Calculated properties

[r²SCAN+rVV10] a-TiO2, reaction Ti-O + HCl → Ti-Cl + H-O of one molecule with one Ti-O bond, product structure, from one representative bond of length 2.03 Å between the attacked Ti (bound to 6 O) and the departing O (bound to 3 Ti, at 107° and 118° to the bond) (remark: a learned potential made the glass; other bonds change too; the molecule splits at another bond first): separation between the Ti under attack and the departing O = 3.04 Å, Ti–Cl distance (attacked atom to the molecule's Cl) = 2.50 Å, interatomic distance between the reacting molecule's Cl and the migrating H = 3.27 Å, distance between the leaving O and the transferred H = 0.99 Å